Within DFT-r2SCAN, the (10-10) surface of Hf2AlC MAX phase (space group P63/mmc) is found to have a work function φ of 3.89 eV.